Calculated properties

Within HSE06 on r2SCAN geometries, a Ga atom (bonded to 4 O; 3.67 Å from the defect) at an O vacancy (charge +2; the missing O was bonded to 2 Ga and 1 Zn; nearest metals Zn at 1.7 Å, Ga at 2.6 Å, Ga at 2.8 Å, Ga at 3.6 Å and Ga at 3.7 Å) in amorphous InGaZnO4 of low density (5.24 g/cm³) (remark: such values missed their lab check; a learned potential made the glass; includes a lasting rearrangement of the glass) is found to have a C_Q (e²qQ/h) of ⁷¹Ga of 23.6 MHz.